First-principles data

vdW-DF3-opt1 run on Zr2GeAsTe2 (space group P-4m2) finished: enthalpy of formation = -0.89 eV atom⁻¹
r2SCAN run on CaMgGe₂P₄ (space group I4̄, tetragonal) finished: enthalpy of formation = -0.46 eV atom⁻¹
r2SCAN run on PbGe₇ (space group R3, rhombohedral) finished: enthalpy of formation = 0.22 eV atom⁻¹
MACE-MPA-0 (machine-learned potential) run on ErKTe₂ (space group R3̄m, rhombohedral) finished: enthalpy of formation = -1.41 eV atom⁻¹
PBEsol run on GaInPSb (space group Pmn2₁, orthorhombic) finished: enthalpy of formation = -0.14 eV atom⁻¹
r2SCAN run on GePb2C2Sn (space group I-4m2) finished: enthalpy of formation = 0.96 eV atom⁻¹
PBEsol run on Al₂In₃N₃P₂ (space group Cm, monoclinic) finished: enthalpy of formation = -0.33 eV atom⁻¹
PET-OMAD-S (machine-learned potential) run on PtAl₃La₄Ge₄ (space group C2, monoclinic) finished: enthalpy of formation = -0.79 eV atom⁻¹
r2SCAN run on ZrBaN₂ (space group P4/nmm, tetragonal) finished: enthalpy of formation = -1.59 eV atom⁻¹
HSE06 run on CaAuC2 (space group Amm2) finished: enthalpy of formation = 0.27 eV atom⁻¹
r2SCAN run on Al2B3N4Sb (space group Imm2) (remark: doubtful) finished: enthalpy of formation = -0.46 eV atom⁻¹
MS-B86bl run on PdNb (space group Pmma, orthorhombic) (remark: doubtful: it includes the strain energy of another functional's geometry) finished: enthalpy of formation = -0.32 eV atom⁻¹
PBEsol run on WZrB₄ (space group Immm, orthorhombic) finished: enthalpy of formation = -0.63 eV atom⁻¹
r²SCAN+D3(BJ) run on HgMgS₂ (space group R3̄m, rhombohedral) finished: enthalpy of formation = -0.95 eV atom⁻¹
rev-vdW-DF2 run on AlPt₂CaSr (space group Imm2, orthorhombic) (remark: doubtful: it includes the strain energy of another functional's geometry) finished: enthalpy of formation = -0.94 eV atom⁻¹
HSE06 run on HfZrAu2 (space group P4mm) finished: enthalpy of formation = -0.57 eV atom⁻¹